Calculated properties

Q: What does G0W0 with spin-orbit coupling give for NaSrSb (space group P-62m)?
A: The computed band gap Eg is 1.87 eV.

Task: estimate the DFT (r2SCAN) result for β-magnesium molybdate (space group C2/m).
Answer: shear modulus 34 GPa and elastic modulus 92 GPa

Q: What does r²SCAN+rVV10 give for Rh₃SbTe₅ (space group P6₃/mmc)?
A: The heat of formation is -0.20 eV/atom.

Q: What does r²SCAN+U give for MnFe₆In₄SnO₁₈ (space group P312)?
A: The net magnetic moment μ is 0.17 μB/atom.

Q: What does r²SCAN+rVV10 give for Mo3S7 (space group Cmcm)?
A: The volume per atom is 20.6 Å^3/atom.

Task: estimate the r²SCAN+rVV10 result for RuSb (space group P6₃/mmc).
Answer: ρ 9.84 g/cm3, cohesive energy Ec 4.84 eV/atom and electronic DOS g(EF) 0.562 per eV per atom

Q: What does DFT (r2SCAN) give for Sc₂Rh₃In (space group P-3m1)?
A: The volume per atom is 16.4 Å^3/atom.

Task: estimate the DFT (r2SCAN) result for YMoO₃ (space group Pnma).
Answer: shear modulus 72 GPa and elastic modulus 191 GPa

Task: estimate the DFT (r2SCAN) result for Ca4P2Te (space group Pnma).
Answer: computed band gap Eg 1.84 eV

Task: estimate the r²SCAN+rVV10 result for ordered In₀.₅Al₀.₅Se (space group I-42d).
Answer: net magnetic moment μ 0.00 μB/atom

Task: estimate the r²SCAN+rVV10 result for Mg₂CrBi (space group P-3m1).
Answer: ρ 5.60 g/cm3, E_compound − E_competing phases 81 meV atom⁻¹, cohesive energy Ec 2.59 eV/atom and electronic DOS g(EF) 0.11 per eV per atom

Task: estimate the DFT (r2SCAN) result for Ga₈C (space group P2₁).
Answer: heat of formation 0.04 eV/atom

Task: estimate the DFT (r2SCAN) result for SrAu₄S₃ (space group Ibam).
Answer: ρ 8.59 g/cm3 and cohesive energy Ec 3.67 eV/atom

Q: What does r²SCAN+rVV10 give for NaSc3Sb2O8 (space group P-3m1)?
A: The heat of formation is -2.60 eV/atom.

Q: What does r²SCAN+U+rVV10 give for MnFeO₂(OH) (space group C2/c)?
A: The net magnetic moment μ is 0.42 μB/atom.

Q: What does r²SCAN+U give for ZnCo₃MnFe₆GeO₁₆ (space group Cm)?
A: The ρ is 5.27 g/cm3 and the E_compound − E_competing phases is 42 meV atom⁻¹.